Simulation summary

[PBEsol on rescaled r2SCAN geometries] orthorhombic NiSi (#62), interstitial H paired with Pt substituting for Ni, MnP type structure, 96-site supercell, 3.38 Å apart, sharing 1 host neighbour, H beside 3 Ni and 2 Si (remark: not checked against measurements): E_bind (> 0 attractive, < 0 repulsive) = 0.019 eV
[LAK on r2SCAN geometries] 4H-SiC (P63mc) at a substitutional Al doping level of 3.8×10²⁰/cm³ (0.781% of C lattice sites), periodic array of neutral dopants, site beside 4 Si (quasi-cubic), at the undoped r2SCAN lattice, site symmetry 3m, no spin-orbit coupling (remark: not checked against measurements; another form is close in energy, and other methods may prefer it): calculated average position of the spin-majority impurity-derived gap band with respect to the valence band top = 0.95 eV, calculated in-gap impurity band minimum above the VBM (majority spin) = 0.72 eV, calculated in-gap IB maximum, E_max − Ev (majority spin) = 1.12 eV, majority-spin in-gap impurity band (IB) filling factor = 100 %, proportion of the impurity-induced majority-spin gap states residing on aluminum = 21 %, contribution of the atoms neighboring Al to the majority-spin in-gap impurity band = 30 %
[PBEsol on r2SCAN+rVV10 geometries] ferroelectric orthorhombic (Pca2_1) HfO2(111) sandwiched between short-circuited Ag(111) electrodes, 6 cation planes thick, fcc Ag strained to fit the film, abrupt single-domain model, polarization counted from cubic fluorite (remark: the same calculation in HSE06 missed its lab check; the electrode is strained by up to 7.0%; an electrode reconstructed): electron injection barrier at the electrode from which the polarization points away = 1.72 eV, electron barrier Φe at the interface with positive bound polarization charge = 1.13 eV, p-type SBH (polarization away from the interface) = 2.63 eV, Schottky barrier for holes ΦBp (P toward the contact) = 3.22 eV
[optB88-vdW on rev-vdW-DF2 geometries] bare RuO2(110), ordered monolayer of the phosphonic acid C6H7O3P (R-PO(OH)2 → RPO3H* + H*, R = phenyl, H* on a surface anion), 3.4 molecules per nm², 2 per cell (remark: not checked against measurements; r2SCAN+rVV10's magnetism here may be an artefact; without spin, though the layer may be magnetic): average reaction energy per adsorbate (uncoated surface and gas as reference, negative = favourable) = -3.59 eV
[r2SCAN+rVV10] unsupported (111) nanosheet comprising 6 cationic layers of m-ZrO2 (P21/c), bare, doped with 2 La for Zr and 1 O vacancy per 49 Å² cell, dopants in the outermost cation layer (remark: not checked against measurements): average effective coordination number of La = 5.9, mean La bond distance = 2.431 Å, average Bader charge on the lanthanum atoms = 2.17 e, d_min(La–La) = 3.90 Å, nearest oxygen vacancy–lanthanum distance = 2.07 Å, mean bond-vector change far from the dopant atoms = 0.01 Å
[r²SCAN] amorphous GaZnO_x (Ga/Zn = 1/1), O atom (bonded to 1 Ga and 2 Zn; 3.87 Å from the defect) at an O vacancy holding two H (charge +2; as one H on metal and a hydroxyl; the missing O was bonded to 2 Ga and 1 Zn; nearest metals Ga at 1.8 Å, Zn at 2.2 Å, Ga at 2.9 Å, Zn at 3.1 Å and Ga at 3.2 Å) (remark: such values missed their lab check; a learned potential made the glass): electric quadrupole coupling constant C_Q of the O-17 nucleus = 3.75 MHz, quadrupolar asymmetry parameter ηQ = 0.26
[ωB97M-V/SMD//B3LYP-D4] second transition state in the aqueous cleavage of the Si-O bond of Si(OH)3-OH by water (helped by H2PO4⁻), 3 further explicit waters, etchant at 1 mol/L, associative path; at this point: H transfer: bond order (Wiberg) of the Si–O linkage to the departing fragment = 0.51, intrinsic atomic orbital (IAO) charge on the Si center = 1.87 e, IAO charge on the leaving O = -0.83 e
[r²SCAN] Se-doped 3C-SiC (F-43m, 7.6×10²⁰ cm⁻³, 1.56% of C sites substituted), periodic array of neutral dopants, at the undoped r2SCAN lattice, no spin-orbit coupling (remark: not checked against measurements): number of free electrons per dopant atom = 2
[HSE06] monoclinic HfO2 (P21/c), N on O's site next to Ta on Hf's site, charge -1, spin 1/2, on the O site with 4 Hf at a mean 2.20 Å, about C1 symmetry, nucleus: Ta with 6 O at 2.05 to 2.24 Å and 1 N at 2.12 Å, part of the defect and with the most spin: atomic spin population (Voronoi partitioning) = 0.655 electrons, PAW-sphere s spin population of the atom = 0.075 electrons, Np↑ − Np↓ in the atom's PAW sphere = 0.001 electrons, Nd↑ − Nd↓ in the atom's PAW sphere = 0.645 electrons, f-projected spin magnetization within the atom's PAW sphere = 0.001 electrons
[PBE0-D3(BJ)//ωB97X-D3(BJ)] the gas-phase ion-pair formation e⁻ + PtCl2(PMe3) → PtCl2⁻ + PMe3⁺ + e⁻ (remark: not checked against measurements): thermochemical reaction threshold ΔE(0 K) = 7.25 eV
[HISS] interstitial F in amorphous In-Ga oxide (In:Ga = 3:1), at a site where it rests at charge -1 as a fluoride ion, with F bonded to Ga at 1.98 Å, In at 2.24 Å, Fermi level at the conduction band minimum, against ½F2 (remark: a learned potential made the glass; not checked against measurements; one site in one model; includes a lasting rearrangement of the glass): defect formation energy E^f[X^q] for q = -1 = -3.22 eV
[LAK on r2SCAN geometries] amorphous InZnO_x (In/Zn = 1/5), O atom (bonded to 1 In and 3 Zn; 3.21 Å from the defect) at an O vacancy holding one H (charge +1; as H on metal; the missing O was bonded to 4 Zn; nearest metals Zn at 1.9 Å, Zn at 2.0 Å, Zn at 2.2 Å, Zn at 2.3 Å and Zn at 2.7 Å) (remark: such values missed their lab check; a learned potential made the glass; the sign means little, as η is near 1): electric quadrupole coupling constant C_Q of the O-17 nucleus = 2.40 MHz